Compound & Space group & Theory & Result \\
\hline
Gd2GeI2 & P-3m1 & DFT-HSE06 & computed E_g (monolayer) 0.58 eV \\
As1 Ge1 P1 Si1 & P3m1 & DFT-HSE06 & computed E_g (monolayer) 1.72 eV \\
In2 Te3 & Cm & DFT-HSE06 & computed E_g (monolayer) 1.09 eV \\
N2 O6 Zn1 & R3 & DFT-HSE06 & computed E_g (monolayer) 3.52 eV \\
Cl6 Y1 Yb1 & C2 & r2SCAN+rVV10 & computed E_g (monolayer) 0.78 eV; computed SOC-included band gap E_g of the monolayer 0.63 eV \\
B2S3 & R-3c & r2SCAN+rVV10 & computed E_g (monolayer) 2.15 eV \\
MgGeSe3 & P21/m & DFT-HSE06 & computed E_g (monolayer) 1.67 eV \\
Al1 Au1 S2 & Ibam & DFT-HSE06 & computed E_g (monolayer) 2.87 eV \\
S2 Si1 & P2₁/c & DFT-HSE06 & computed E_g (monolayer) 4.43 eV \\
F5 Te1 Tl1 & Pnma & DFT-HSE06 & computed E_g (monolayer) 6.00 eV \\
C₁₁H₁₆Ag₄I₄N₄ & P2/c & DFT-HSE06 & computed E_g (monolayer) 3.34 eV \\
As1 La1 O3 & R-3m & r2SCAN+rVV10 & computed E_g (monolayer) 4.37 eV; computed monolayer direct band gap 4.40 eV \\